DFT results

When Pt2Ba3Sb3 [Cmcm] is calculated with r2SCAN+rVV10, the ε″ (interband, 3 eV) is 7.6 and the ε″ (interband, 5 eV) is 7.0.

We ran r2SCAN on Al4Au4Pd3 [Immm] and found that its 4d-projected electron count per Pd site in the occupied bands is 9.4, its occupied Pd 4d band centre relative to E_F is -3.41 eV, its 5d-projected electron count per Au site in the occupied bands is 9.6, its occupied Au 5d band centre relative to E_F is -5.15 eV, its 3p-projected electron count per Al site in the occupied bands is 2.3 and its occupied Al 3p band centre relative to E_F is -4.15 eV.

When Ni4Li3SbO8 [C2/m] is calculated with r2SCAN+U, the m*_DOS (electrons) is 0.31 mₑ, the effective density of states in the conduction band at 300 K is 4.3e+18 cm⁻³, the E(next same-spin CB) − E(lowest CB) is 0.89 eV, the opposite-spin CB edge relative to the overall CB minimum is 0.08 eV, the effective mass of a hole (m*_h) is 1.8 mₑ and the DOS effective mass m*_DOS (holes) is 1.4 mₑ.

We ran r2SCAN+U on Ba3Cr2NpO9 [P-3m1] and found that its energy offset ΔE to the next same-spin valence band is 0.00 eV.